DFT results

| Formula | Symmetry | System | Theory | Remark | Result |
|---|---|---|---|---|---|
| CdIn4Sb4S | R3m, no. 160 | start: HSE06 | GW (G0W0 from HSE06) | - | theoretical band gap 0.31 eV |
| SrNi2Ge (strontium nickel germanide) | P63/mmc, no. 194 | - | DFT (r2SCAN) | - | shear modulus 36 GPa; Young's modulus 94 GPa |
| Ti4CO5 | C2/m, no. 12 | (11-2) slab | DFT (r2SCAN) | - | surface energy 1.03 J/m² |
| ordered CdGe0.875Si0.125P2 | I-4, no. 82 | nonmagnetic calculation | r2SCANh | - | formation energy -0.20 eV per atom |
| Sc2GeTe4 | C2/m | - | hybrid DFT (HSE06) | - | theoretical band gap 1.37 eV |
| LiPrTiO4 (lithium praseodymium titanium oxide) | P4/nmm, no. 129 | - | hybrid DFT (HSE06) | 4f levels left out | theoretical band gap 4.06 eV |
| Bi4Sb3Te | Pm, no. 6 | (100) slab | r2SCAN+rVV10 | - | surface energy 0.37 J/m² |
| Ti4NH | P-3m1, no. 164 | - | DFT (r2SCAN) | - | volume 12.2 Å³ per atom |
| Gd3YO6 (gadolinium yttrium oxide) | R-3, no. 148 | - | r2SCAN, with HSE06's ε∞ | - | highest vibration at Γ, with the longitudinal shift 614 cm⁻¹ |
| ordered Ba1.5Ca0.5Ge | Ibam, no. 72 | - | r2SCAN+rVV10 | - | volume 36.9 Å³ per atom |
| ZnHfN2 (zinc hafnium nitride) | P3m1, no. 156 | Cu in an interstitial position (Cu(i)) | DFT (r2SCAN) | may include the filling of a band | binding energy of one added Cu atom -2.97 eV |
| SrCaMgWO6 | Pc, no. 7 | (010) slab | DFT (r2SCAN) | - | ionization potential 6.47 eV |
| WNi3 | Pmmn | (100) surface, no spin | DFT (PBEsol) | - | surface energy 2.73 J/m² |
| rocksaline MgMoN2 | - | vacant N site (Va(N)) | the study of a defect in HSE06 (with r2SCAN's lattice and size correction) | - | defect's acceptor level by HSE06, above the valence-band top 0.43 eV; distance of the anion vacancy's deepest level from a band edge, by HSE06 0.43 eV; defect's donor level by HSE06, below the conduction-band bottom 1.05 eV |
| Ca3MoO6 (calcium molybdenum oxide) | P21/c, no. 14 | (100) slab | DFT (r2SCAN) | - | surface energy 1.03 J/m² |
| ScRhSb (scandium rhodium antimonide) | Pnma, no. 62 | - | DFT (r2SCAN) | - | formation energy -0.99 eV per atom |
| Y16Hf4N20Cl | P1, no. 1 | nonmagnetic calculation | DFT (r2SCAN) | - | formation energy -1.85 eV per atom |
| Sr3Ni2Al9 | Immm | - | r2SCAN+rVV10 | - | density 3.54 g/cm³; energy above competing phases 131 meV/atom; cohesive energy 3.81 eV/atom; states at Fermi level 0.37 per eV per atom |
| intermetallic Mg4AuHg3 | P4/mmm, no. 123 | (111) slab | DFT (r2SCAN) | - | work function 3.96 eV |
| HfTi2P (hafnium titanium phosphide) | Cmcm, no. 63 | (130) slab | DFT (r2SCAN) | on (130), with the saddle 0.67 eV below the gas | barrier to splitting gaseous NH3 in r2SCAN 0.00 eV |
| Tb2Er3Si4 (terbium erbium silicide) | P21/c, no. 14 | - | DFT (r2SCAN) | - | bulk modulus 83 GPa |
| CaLaAlO4 (calcium lanthanum aluminum oxide) | I4mm, no. 107 | - | DFT (r2SCAN) | - | binding energy of a hydrogen-like donor 32.4 meV; orbital radius of a hydrogen-like donor 10.3 Å; static permittivity that screens a point charge 21.2 |
| Sc3CuAl3Si2 (scandium copper aluminum silicide) | P-62m, no. 189 | (10-10) slab | the study of adsorption in HSE06+D4 (starting from r2SCAN's structures) | - | adsorption energy of CH3 by HSE06+D4 0.15 eV |
| Ga2Ti7O6 (gallium titanium oxide) | C2/m, no. 12 | - | DFT (r2SCAN) | - | shear modulus 103 GPa; Young's modulus 259 GPa |